Simulation summary

* amorphous SiO2 with 4.1 OH per nm², band of the rock of CH3 bonded to N (mixed with the antisymmetric deformation of CH3 bonded to N; the highest in wavenumber of 6 such; one mode per cell) at the reacting site after the step O-H* + SiMe2(NMe2)2 → O-SiMe(NMe2)2* + CH4, 1.5 nm² cell: rev-vdW-DF2 (remark: such values missed their lab check in r2SCAN+rVV10; one small patch, and a learned potential made the glass; the product may have lower forms) harmonic vibrational frequency 1286 cm⁻¹
* Si(001)-2×1 surface without adsorbates, band of the rock of CH3 bonded to Si (mixed with the wag of SiH2 bonded to C and Ge; the lower in wavenumber of 2 such; one mode per cell) at the reacting site after the step SiH3CH3(g) → SiH2CH3* + H* (at neighbouring atoms of two dimers in one row (bare Si and bare Ge)), 2.4 nm² cell: r2SCAN+rVV10 (remark: the product may have lower forms) harmonic vibrational frequency 853 cm⁻¹, ω$_{harm}$ (D in place of H) 666 cm⁻¹
* gaseous TaO(OH)⁺, doublet, cation of: hydroxooxotantalum: ωB97X-D3(BJ) ω$_{harm}$ (mode 1 of 6, numbered by increasing wavenumber) 270 cm⁻¹, ω$_{harm}$ (mode 2 of 6, numbered by increasing wavenumber) 574 cm⁻¹, ω$_{harm}$ (mode 3 of 6, numbered by increasing wavenumber) 583 cm⁻¹, ω$_{harm}$ (mode 4 of 6, numbered by increasing wavenumber) 834 cm⁻¹, ω$_{harm}$ (mode 5 of 6, numbered by increasing wavenumber) 1103 cm⁻¹, ω$_{harm}$ (mode 6 of 6, numbered by increasing wavenumber) 3830 cm⁻¹
* hydroxylated MgO(111), with 13.1 bridging OH per nm², band of the bend of OH bonded to Hf and three Mg (the lower in wavenumber of 2 such; one mode per cell) at the reacting site after the step O-H* + HfCl4 → O-HfCl3* + HCl, 0.9 nm² cell: rev-vdW-DF2 (remark: such values missed their lab check in r2SCAN+rVV10; the product may have lower forms) harmonic vibrational frequency 828 cm⁻¹
* α-Al$_{2}$O$_{3}$ [R$\bar{3}$c], H-H pair ($\mathrm{H_{i}}$–$\mathrm{H_{i}}$), charge +2, C1 symmetry, local vibrational mode: the 2nd highest of 6, mainly a stretch of O-H: RPBE at r2SCAN's lattice (remark: rough, as the stretch pulls hard on its neighbours) harmonic frequency 3100 cm⁻¹
* H-covered Ge(001)-2×1, with its top layer of Si, band of the bend of SiH bonded to two Ge (mixed with the bend of H bonded to two Si; the lower in wavenumber of 2 such; one mode per cell) at the reacting site after the step H* + H* → H2(g) (with both atoms from the first of two neighbouring top atoms that aren't dimerised (SiH-H and SiH-H); each site atom also has an outer H), 2.6 nm² cell: r2SCAN+rVV10 (remark: the product may have lower forms) harmonic vibrational frequency 397 cm⁻¹, ω$_{harm}$ (D in place of H) 285 cm⁻¹
* β-Si$_{3}$N$_{4}$(0001) with surface densities of 6.0 nm⁻² for NH$_{2}$ and 6.0 nm⁻² for NH, gain peak (mostly the N-H stretch of hydrogen-bonded NH2 bonded to two Si) in the infrared difference spectrum (after less before, reacting groups only, field normal to the surface, 20 cm-1 line width) of the step N-H* + MoF6 → N-MoF5* + HF, 1.5 nm² cell: r2SCAN+rVV10 (remark: such values missed their lab check in r2SCAN+rVV10; the product may have lower forms) harmonic vibrational frequency 3005 cm⁻¹
* zincite (ZnO), H-H pair ($\mathrm{H_{i}}$–$\mathrm{H_{i}}$), charge 0, C3v symmetry, local vibrational mode: the highest of 3, mainly a stretch of H-H: HSE06 at r2SCAN's lattice harmonic frequency 4328 cm⁻¹
* monoclinic ZrO2 [P21/c], interstitial N, charge +2, C1 symmetry, local vibrational mode: the highest of 2: PBEsol at r2SCAN's lattice (remark: its lab check passed, but had no case like this) harmonic frequency 1083 cm⁻¹
* hydroxylated m-HfO$_{2}$($\bar{1}$11) (2.3 terminal OH and 2.3 μ-OH per nm²), band of the O-H stretch of OH bonded to two Hf (the higher in wavenumber of 2 such; one mode per cell) at the reacting site after the step O-HfCl3* + H2O → O-HfCl2(OH)* + HCl (earlier: HfCl4 binds at O-H and loses Cl as HCl), 1.3 nm² cell: r2SCAN+rVV10 (remark: such values missed their lab check in r2SCAN+rVV10; the product may have lower forms) harmonic vibrational frequency 3782 cm⁻¹, Morse-estimated fundamental ν$_{01}$ 3592 cm⁻¹, ω$_{harm}$ (D in place of H) 2752 cm⁻¹
* beta-Ga2O3 [C2/m], interstitial H, charge +1, Cs symmetry, local vibrational mode: the highest of 3, mainly a stretch of O-H: RPBE at r2SCAN's lattice (remark: rough, as the stretch pulls hard on its neighbours) harmonic frequency 1962 cm⁻¹
* indium gallium zinc oxide (InGaZnO$_{4}$) [P2/m], N-Si pair ($\mathrm{N_{O}}$–$\mathrm{Si_{Ga}}$), Ga and Zn ordered in rows, charge +1, C1 symmetry, local vibrational mode: the highest of 4, mainly a stretch of O-Si: RPBE at r2SCAN's lattice (remark: its lab check passed, but had no case like this) harmonic frequency 860 cm⁻¹